{"compound": "conversion of NH2OH and Si(OH)2(SiH3)2 to Si(OH)2(ONH2)(SiH3) and SiH4 in an aqueous medium", "system": "1 mol dm⁻³ in pure water, undissociated forms, no explicit solvent", "method": "PBE0-D3(BJ)/SMD//B3LYP-D4", "remark": "checked against only a few measurements", "Gibbs free energy of reaction at 25 °C [kJ mol⁻¹]": -93.1}
{"compound": "aqueous reaction between the HF2⁻ anion and Si(OH)3-CH2CH2SiH3 (a cluster analogue of SiC or SiCO) that breaks the Si–C linkage", "system": "3 further explicit waters, etchant at 1 mol/L, an alternative to the lowest path found, dissociative path", "method": "ωB97M-V/C-PCM//B3LYP-D4", "remark": "this method missed its lab check; the vibrations don't confirm a saddle", "Gibbs free energy barrier at 25 °C (largest rise from the reactants or any preceding minimum) [kJ mol⁻¹]": 197.2}